Calculations on wurtzite-phase Ga0.75Sc0.25N in which 2.08% vacancies on the cation sublattice are compensated by 2.08% vacancies on the nitrogen sublattice (stress-free, one Ga35Sc12N47 SQS, most favourable unconstrained ferroelectric reversal path identified in a cell of 48 f.u.) with HSE06 on r²SCAN+rVV10 geometries yield a calculated Eg (at the transition state) of 2.40 eV.
Calculations on wurtzite ZnO ((0001) film at +1% biaxial strain) with PBEsol (remark: the same calculation in HSE06 missed its lab check) yield a calculated Eg of 0.73 eV.
Calculations on the P21/c monoclinic phase of HfO2 with Si dopants occupying 6.25% of cation sites (lattice-matched to the polar phase's (111) plane under -2% biaxial strain, own minimum-energy orientation, cation disorder from a single Hf30Si2O64 SQS) with LDA (remark: not checked against measurements; the monoclinic phase is strongly distorted) yield a calculated Eg (counting any defect levels) of 4.36 eV.
Calculations on NaCl-type ZnO with Mg substituting 66.7% of the cations (fully relaxed, single Mg32Zn16O48 SQS) with HSE06 on r²SCAN+rVV10 geometries (remark: this method missed its lab check) yield a calculated Eg (counting any defect levels) of 4.57 eV.
Calculations on polar orthorhombic (Pca21) Hf0.5Zr0.5O2 with Ge on 6.25% of the cation sites and uncompensated vacancies on 1.56% of the O sites (stress-free, one quasi-random Hf15Zr15Ge2O63 cell, uniform polarization reversal with oxygen crossing the cation planes, through Pbcm) with HSE06 on r²SCAN+rVV10 geometries yield a calculated Eg (at the transition state) of 4.00 eV.
Calculations on (Ga, Nb) co-doped monoclinic ZrO2 (P21/c) with 3.12% Ga and 3.12% Nb on the cation sites (fully relaxed, single Zr30GaNbO64 SQS) with HSE06 on r²SCAN+rVV10 geometries (remark: not checked against measurements) yield a calculated Eg (counting any defect levels) of 4.59 eV.
Calculations on rs-AlN with 16.7 cation% Ca and 16.7 cation% Ti (fully relaxed, single Al32Ca8Ti8N48 SQS) with HSE06 on r²SCAN+rVV10 geometries (remark: this method missed its lab check) yield a calculated Eg (counting any defect levels) of 2.15 eV.
Calculations on anatase-type TiO2 with Hf occupying 1 of the Ti sites in 8 formula units ((001)-oriented film under +2% biaxial strain, space group P2) with DD-PBE0 on r²SCAN+rVV10 geometries (remark: not checked against measurements) yield a calculated Eg of 3.54 eV.
Calculations on polar orthorhombic (Pca21) Hf0.5Zr0.5O2 with Al on 6.25% of the cation sites and Ta on 6.25% of the cation sites (fully relaxed, single Hf14Zr14Al2Ta2O64 SQS) with HSE06 on r²SCAN+rVV10 geometries (remark: not checked against measurements) yield a calculated Eg (counting any defect levels) of 5.36 eV.
With LDA, we obtain for the P21/c monoclinic phase of Hf0.5Zr0.5O2 with Si dopants occupying 6.25% of cation sites (lattice-matched to the polar phase's (111) plane under +2% biaxial strain, own minimum-energy orientation, cation disorder from a single Hf15Zr15Si2O64 SQS) (remark: not checked against measurements) a calculated Eg (counting any defect levels) of 3.70 eV.
With PBEsol, we obtain for polar orthorhombic (Pca21) HfO2 with Ca on 3.12% of the cation sites and compensating vacancies on 1.56% of the O sites ((111) film at -2% biaxial strain, one quasi-random Hf31CaO63 cell) (remark: not checked against measurements) a calculated Eg (counting any defect levels) of 3.68 eV.
Calculations on In-substituted wurtzite AlN (16.7% cation-site substitution) (zero external stress, single Al40In8N48 SQS cell, concerted ferroelectric switching via layered hexagonal geometry) with HSE06 on r²SCAN+rVV10 geometries yield a calculated Eg (at the transition state) of 3.48 eV.
With HSE06, we obtain for Mg-Ta co-doped wurtzite GaN with 25% Mg and 12.5% Ta on the cation sites (fully relaxed, single Ga30Mg12Ta6N48 SQS) (remark: this method missed its lab check) a calculated Eg (counting any defect levels) of 2.81 eV.
Calculations on Ti-alloyed polar Pca2₁ ZrO2 with Ti on 6.25% of cation sites ((111)-oriented film at -2% epitaxial strain, biaxial, one Zr30Ti2O64 special quasirandom structure, uniform switching in which polar layers become spacers and vice versa) with HSE06 on r²SCAN+rVV10 geometries yield a calculated Eg (at the transition state) of 4.69 eV.
Calculations on polar orthorhombic (Pca21) ZrO2 with Ba on 3.12% of the cation sites and compensating vacancies on 1.56% of the O sites ((111) film, equibiaxial strain -3%, one SQS realization, cell contents Zr31BaO63) with PBEsol (remark: not checked against measurements) yield a calculated Eg (counting any defect levels) of 3.65 eV.
Calculations on wurtzite AlN with La on 25% of the cation sites, with the dopants filling adjacent basal planes in turn (stress-free, Al36La12N48 cell, lowest unconstrained path found for polarization reversal in 48 formula units) with HSE06 on r²SCAN+rVV10 geometries yield a calculated Eg (at the transition state) of 2.45 eV.